Calculations on trigonal SiO2 (P3_121) (α-quartz form, balanced biaxial tensile strain parallel to (10-10), with Poisson relaxation along the normal) with r²SCAN yield a stiffness of the softest long-wavelength acoustic wave (at 22% biaxial strain) of 32.0 GPa.
Calculations on Si–O bond cleavage in SiF3-OSiF3 (a cluster model of SiO2) by F⁻ in aqueous solution (associative pathway, 3 additional explicit waters, etchant concentration 1 mol/L) with ωB97M-V/SMD//B3LYP-D4 (remark: this method missed its lab check) yield a gas-phase electronic part of the Gibbs energy barrier at 25 °C of 64.4 kJ/mol, a continuum solvation part of the Gibbs energy barrier at 25 °C of -17.1 kJ/mol, a zero-point part of the Gibbs energy barrier at 25 °C of -9.2 kJ/mol, a thermal enthalpy part of the Gibbs energy barrier at 25 °C of -3.2 kJ/mol and an entropic (-TΔS) part of the Gibbs energy barrier at 25 °C of 6.2 kJ/mol.
Calculations on the reaction [C4H7O2]* + MoCl5 → Cl* + [C4H7O2]MoCl4 at a full inhibitor layer of butanoic acid (bound by nPrCOOH + NH2* → C4H7O2* + NH3; 4.3 per nm²), less one molecule per cell, on a-Si3N4 with 4.3 NH2/nm² and 4.3 NH/nm² (in-plane cell area 1.16 nm²) with optB88-vdW//r²SCAN+rVV10 (remark: not checked against measurements; its edge-sharing tetrahedra may be unusually reactive; one patch of a glass that a learned potential made; the separated products may be too high; the slab has a lower form) yield a reaction energy (from the separated reactants to the separated products) of 0.30 eV.
Calculations on CHCHCHCHC adsorbed on N/Ti-terminated TiN(100) with rev-vdW-DF2 (remark: this method missed its lab check) yield a formation energy (against CH4(g) and H2(g)) of 7.67 eV.
Calculations on the surface reaction SiH2(ads) → SiH(ads) + H(ads) on Co/Si-terminated CoSi(100) with 12.8 Si adatoms per nm² (slab cell with a surface area of 1.17 nm²) with harmonic transition-state theory on rev-vdW-DF2 (remark: this method missed its lab check on clean surfaces' barriers; the surface itself rearranges) yield a log10 of the forward rate constant in s⁻¹ (200 °C) of 4.5, a log10 of the forward rate constant in s⁻¹ (300 °C) of 5.9 and a log10 of the forward rate constant in s⁻¹ (400 °C) of 7.0.
With HSE06, we obtain for N_i-O_i in 4H-SiC (4H phase, 0 charge state, spin-1/2 state, near-Cs symmetry) (remark: this charge is never the stable one) a net spin on all the C atoms of 0.37 electrons, a net spin on all the N atoms of 0.37 electrons, a net spin on all the O atoms of 0.07 electrons and a net spin on all the Si atoms of 0.18 electrons.
Calculations on the reaction Ru(CH2CHCH2)2(cod)* + O* → Ru(CH2CHCH2)(cod)* + CH2CHCH2O* on Ru(0001) (cod: 1,5-cyclooctadiene) with harmonic transition-state theory on optB88-vdW//rev-vdW-DF2 (remark: the same calculation in rev-vdW-DF2 missed its lab check on barriers; only an estimate, as no saddle converged) yield a log10 of the forward rate constant in s⁻¹ (200 °C, per site at unit coverages) of -2.0, a log10 of the forward rate constant in s⁻¹ (300 °C, per site at unit coverages) of 0.6, a log10 of the forward rate constant in s⁻¹ (400 °C, per site at unit coverages) of 2.4 and a log10 of the backward rate constant in s⁻¹ (300 °C, per site at unit coverages) of -10.4.
Calculations on interstitial H near the interfaces of the HfO2/SiO2 stack on Si(110) (0.1 Å into the amorphous SiO2 from interface 3, the second interface of SiO2 with HfO2, bonded to 1 O at charge +1, bonded to 2 Hf at charge -1) with HSE06 (remark: one site in one model; shallow levels aren't counted) yield a stable charge with the Fermi level at the VBM of Si of 1 e and a stable charge with the Fermi level at the CBM of Si of -1 e.
With harmonic transition-state theory on RPBE//rev-vdW-DF2, we obtain for the surface reaction MoO2Cl2(ads) + Si(ads) → MoO2Cl(ads) + SiCl(ads) on Mo(110) (remark: only an estimate, as no saddle converged) a log10 of the forward rate constant in s⁻¹ (200 °C, per site at unit coverages) of -1.8, a log10 of the forward rate constant in s⁻¹ (300 °C, per site at unit coverages) of 0.8, a log10 of the forward rate constant in s⁻¹ (400 °C, per site at unit coverages) of 2.6 and a log10 of the backward rate constant in s⁻¹ (300 °C, per site at unit coverages) of 0.3.
With ωB97M-V//ωB97X-D3(BJ), we obtain for gaseous SbH2(SiH3) (name: dihydrido(silyl)antimony) a change in the cation's energy on relaxing from the neutral's geometry of -0.71 eV.
With HSE06 on r²SCAN geometries, we obtain for an O atom (bonded to 3 In and 1 Zn; 3.46 Å from the defect) at interstitial H (charge -1; as H on metal; nearest metals Ga at 1.6 Å, Ga at 2.1 Å, Ga at 3.1 Å, In at 3.2 Å and In at 3.2 Å) in amorphous oxide with a metal composition of In:Ga:Zn = 3:1:1 (remark: such values missed their lab check; a learned potential made the glass; usually not the lowest form at this charge) a quadrupole coupling C_Q of ¹⁷O of 3.01 MHz.
Calculations on an O atom (bonded to 3 In and 1 Zn; to 3 In without the defect; 3.63 Å from the defect) at an O vacancy holding one H (charge +1; as H on metal; the missing O was bonded to 2 In, 1 Ga and 1 Zn; nearest metals Ga at 2.0 Å, In at 2.3 Å, In at 2.5 Å, Zn at 2.5 Å and In at 3.4 Å) in amorphous oxide with a metal composition of In:Ga:Zn = 5:1:3 with LAK on r²SCAN geometries (remark: such values missed their lab check; a learned potential made the glass; the sign means little, as η is near 1) yield a quadrupole coupling C_Q of ¹⁷O of 2.32 MHz.